Computed values

Crystal, Symmetry, Functional, Result
SnTlLiSe₂, C2/m, r²SCAN+rVV10, mean Bader charge (Li) 0.88 e; mean Bader charge (Tl) 0.50 e; mean Bader charge (Sn) 0.80 e; mean Bader charge (Se) -1.09 e
MgMn4S6, P-1, r2SCAN, mean Bader charge (Mg) 1.69 e; mean Bader charge (Mn) 1.31 e; mean Bader charge (S) -1.16 e
AgAl(SeO4)2, P-3, r2SCAN, mean Bader charge (Ag) 0.78 e; mean Bader charge (Al) 2.62 e; mean Bader charge (Se) 3.03 e; mean Bader charge (O) -1.18 e
Ga₃RhMg₂, P6₃/mmc, r2SCAN, mean Bader charge (Mg) 1.60 e; mean Bader charge (Rh) -1.71 e; mean Bader charge (Ga) -0.49 e
Ni₃Te₂, Ibam, r2SCAN, mean Bader charge (Ni) 0.06 e; mean Bader charge (Te) -0.09 e
InCu₅Sr, I-4m2, r2SCAN, mean Bader charge (Sr) 1.31 e; mean Bader charge (Cu) -0.29 e; mean Bader charge (In) 0.16 e
Zn₃Ag₂, C2/m, r2SCAN, mean Bader charge (Ag) -0.24 e; mean Bader charge (Zn) 0.16 e
V₃Sn₂Fe₃Li₄O₁₆, P1, r²SCAN+U, mean Bader charge (Li) 0.90 e; mean Bader charge (Fe) 1.91 e; mean Bader charge (Sn) 2.56 e; mean Bader charge (V) 2.12 e; mean Bader charge (O) -1.30 e
Ru₄Mn₂Y₃, P-1, r2SCAN, mean Bader charge (Y) 1.55 e; mean Bader charge (Mn) 0.04 e; mean Bader charge (Ru) -1.18 e
MnKRbS₃, P-1, r²SCAN+rVV10, mean Bader charge (Rb) 0.82 e; mean Bader charge (K) 0.83 e; mean Bader charge (Mn) 1.17 e; mean Bader charge (S) -0.94 e
Au₂GeBi, R3m, r2SCAN, mean Bader charge (Au) -0.53 e; mean Bader charge (Ge) 0.46 e; mean Bader charge (Bi) 0.59 e
Zr₇Ca₂O₁₆, R-3, r2SCAN, mean Bader charge (Ca) 1.63 e; mean Bader charge (Zr) 2.68 e; mean Bader charge (O) -1.38 e